Computed values

Calculations on interstitial O near the interface of amorphous ZrO2 on amorphous Al2O3 (4.4 Å into the amorphous ZrO2 from interface 2, bonded to 2 O + 1 Zr at charge +2, bonded to 3 Zr at charge -2) with DFT (r2SCAN) (remark: one site in one model; the glass itself may hold the carrier; the same calculation in HSE06 missed its lab check) yield a defect level (+1/0) above E_V of a-ZrO2 of 0.48 eV.